| formula | case | method | remark | result |
|---|---|---|---|---|
| Si-C bond-breaking step in wet etching of low-k SiCOH (modeled by the Si(CH<sub>3</sub>)<sub>2</sub>(OH)-CH<sub>3</sub> cluster) by aqueous HF<sub>2</sub>⁻ | 3 additional explicit water molecules, 1 M etchant, direct pathway without adduct formation | LC-ωPBE-D3(BJ)/SMD//B3LYP-D4 | this method missed its lab check; B3LYP-D4 and ωB97M-V disagree, so the saddle may be misplaced | Gibbs free energy of activation ΔG‡ at 25 °C for the greatest climb from the reactants or any previously reached minimum 172.5 kJ/mol; log₁₀(k<sub>TST</sub>/s⁻¹) per bond (25 °C, [etchant] = 1 M) -17.4 |
| aqueous oxidation of the Si-Si bond of Si(SiH3)(PH2)(OH)-SiH3 (a cluster model of silicon with phosphorus) by HO2⁻ | explicit solvation by 3 extra waters, 1 molar etchant, oxidation in more than one elementary step | PBE0-D3(BJ)/SMD//B3LYP-D4 | this method missed its lab check | Gibbs free energy of activation ΔG‡ at 25 °C for the greatest climb from the reactants or any previously reached minimum 43.8 kJ/mol; log₁₀(k<sub>TST</sub>/s⁻¹) per bond (25 °C, [etchant] = 1 M) 5.1 |
| Si–O hydrolysis (cluster: Si(OH)<sub>2</sub>F-OSiH<sub>3</sub>, model for: SiO<sub>2</sub>, reagent and solvent: water) | neat H₂O, associative path, 3 added explicit H₂O | ωB97M-V/C-PCM//B3LYP-D4 | this method missed its lab check | Gibbs free energy of activation ΔG‡ at 25 °C for the greatest climb from the reactants or any previously reached minimum 55.2 kJ/mol; lg(k/s⁻¹) per bond from Eyring theory in pure H2O at 25 °C 3.1 |
| attack of HF(aq) that breaks the Si–N bond of Si(OH)<sub>3</sub>-N(SiH<sub>3</sub>)<sub>2</sub> (a cluster representing silicon nitride) | associative pathway, 3 additional explicit waters, etchant concentration 1 mol/L | ωB97M-V/C-PCM//B3LYP-D4 | this method missed its lab check; ωB97M-V's Si-N barriers are far below those from measured etch rates | Gibbs free energy of activation ΔG‡ at 25 °C for the greatest climb from the reactants or any previously reached minimum 76.0 kJ/mol; log₁₀(k<sub>TST</sub>/s⁻¹) per bond (25 °C, [etchant] = 1 M) -0.5 |
| reaction SiH<sub>2</sub>(OH)-SiH<sub>2</sub>OH + F⁻ (Si-Si cleavage, aqueous, Si cluster model) | associative alternative to the lowest reaction path identified, at 1 M etchant with 3 more explicit waters | ωB97M-V/C-PCM//B3LYP-D4 | this method missed its lab check | Gibbs free energy of activation ΔG‡ at 25 °C for the greatest climb from the reactants or any previously reached minimum 56.9 kJ/mol |
| the aqueous cleavage of the Hf-N bond of Hf(NH2)3-NHHf(NH2)3 (a cluster model of a nitrogen-rich nitride of Hf) by water | 3 further explicit waters, in pure water, hydrolysis | ωB97M-V/SMD//B3LYP-D4 | this method missed its lab check; the metal has fewer neighbors than in many solids, so may react far more easily than its film; the metal may hold too few waters; ωB97M-V's barriers on metals are below measured ones; forms with a further bridge, which can be much lower, were left out | Gibbs free energy of activation ΔG‡ at 25 °C for the greatest climb from the reactants or any previously reached minimum 54.9 kJ/mol; lg(k/s⁻¹) per bond from Eyring theory in pure H2O at 25 °C 3.2 |
| Si–Si bond-breaking reaction of F⁻ with Si(GeH<sub>3</sub>)<sub>2</sub>(OH)-SiH<sub>3</sub>, a cluster model for SiGe, in water | associative alternative to the lowest reaction path identified, at 1 M etchant with 3 more explicit waters | LC-ωPBE-D3(BJ)/SMD//B3LYP-D4 | this method missed its lab check | Gibbs free energy of activation ΔG‡ at 25 °C for the greatest climb from the reactants or any previously reached minimum 94.8 kJ/mol |
| aqueous cleavage of the B-N bond of B(OH)2-NHBH2 (a cluster model of boron nitride) by HF | associative pathway, 3 additional explicit waters, etchant concentration 1 mol/L | r2SCAN-D4/SMD//B3LYP-D4 | this method missed its lab check | Gibbs free energy of activation ΔG‡ at 25 °C for the greatest climb from the reactants or any previously reached minimum 57.2 kJ/mol; log₁₀(k<sub>TST</sub>/s⁻¹) per bond (25 °C, [etchant] = 1 M) 2.8 |